Calculated properties

## gaseous Ni(OMe), name: methoxonickel
r²SCAN-D4//ωB97X-D3(BJ) results
remark: not checked against measurements; a ground state's spin is unsure; not a one-electron transition, so may not be a spectrum's first strong band
vertical detachment energy of the anion: 1.33 eV

## gaseous PtOBr, name: bromooxoplatinum
r²SCAN-D4//ωB97X-D3(BJ) results
remark: not checked against measurements
vertical detachment energy of the anion: 3.77 eV

## gaseous CrBr4, name: chromium tetrabromide
ωB97M-V//ωB97X-D3(BJ) results
remark: not checked against measurements; unsure, as CCSD(T) disagrees; spin-contaminated
vertical detachment energy of the anion: 4.90 eV

## gaseous Pt(MeCp), name: (methylcyclopentadienyl)platinum
ωB97M-V//ωB97X-D3(BJ) results
remark: not checked against measurements; includes a large, rough spin-orbit shift
vertical detachment energy (VDE) of the structurally rearranged anion: 1.60 eV

## gaseous Al(NH3), name: amminealuminium
ωB97M-V//ωB97X-D3(BJ) results
remark: not checked against measurements
vertical electron detachment energy of the weakly bound anionic fragment complex: 0.47 eV

## gaseous RuO(OH)2, name: dihydroxooxoruthenium
PBE0-D3(BJ)//ωB97X-D3(BJ) results
remark: not checked against measurements
vertical detachment energy of the anion: 2.08 eV

## gaseous FeCl(CO)3, name: tricarbonylchloroiron
B2GP-PLYP-D3(BJ)//ωB97X-D3(BJ) results
remark: not checked against measurements; spin-contaminated
vertical detachment energy of the anion: 2.65 eV

## gaseous CuCp(C2Me2), name: (2-butyne)(cyclopentadienyl)copper
PBE0-D3(BJ)//ωB97X-D3(BJ) results
remark: not checked against measurements; the ion is at best metastable
vertical detachment energy of the anion: 2.11 eV

## gaseous PtMe2(cod), name: (1,5-cyclooctadiene)dimethylplatinum
r²SCAN-D4//ωB97X-D3(BJ) results
remark: not checked against measurements; more diffuse functions might bind the anion more; the ion is at best metastable
vertical detachment energy of the anion: 0.18 eV

## gaseous MnO2Cl, name: chlorodioxomanganese
ωB97M-V//ωB97X-D3(BJ) results
remark: not checked against measurements; a ground state's spin is unsure; spin-contaminated
vertical detachment energy of the anion: 3.96 eV

## gaseous 1,3,5-C6H3F3, name: 1,3,5-trifluorobenzene
PBE0-D3(BJ)//ωB97X-D3(BJ) results
remark: not checked against measurements; the ion is at best metastable
vertical detachment energy of the anion: 0.58 eV

## gaseous CoH(CO)4, name: tetracarbonylhydridocobalt
ωB97M-V//ωB97X-D3(BJ) results
remark: not checked against measurements; spin-contaminated
vertical detachment energy (VDE) of the structurally rearranged anion: 2.40 eV